Simulation summary

According to HSE, a N_O-V_Al pair in theta-Al₂O₃ (charge +1, spin 1/2, on the Al site with 4 O at a mean 1.77 Å and the O site with 3 Al at a mean 1.83 Å, about C1 symmetry, nucleus: N with 1 O at 1.20 Å, part of the defect and with the most spin) has a net p spin on the atom (in its PAW sphere) of 0.534 electrons. According to HSE, a Ge_Al-Si_Al pair in wurtzite AlN (charge -1, spin 1/2, about Cs symmetry, nucleus: N with 3 Al at 1.83 to 1.87 Å and 1 Ge at 2.03 Å, 2.03 Å from the atom with the most spin, mean of 2 alike) (remark: this charge is never the stable one) has a net p spin on the atom (in its PAW sphere) of 0.018 electrons. According to HSE, a Sc_Zr-Ti_Zr pair in monoclinic ZrO₂ (charge 0, spin 1/2, about C1 symmetry, nucleus: O with 3 Zr at 2.06 to 2.23 Å, 2.59 Å from the atom with the most spin) (remark: a lower, rearranged state exists) has a net p spin on the atom (in its PAW sphere) of 0.081 electrons.